Simulation summary

| formula | symmetry | theory | lowest zone-center optical phonon frequency (negative if imaginary) [1/cm] |
|---|---|---|---|
| Cu4Si | #229 | HSE | -73.64 |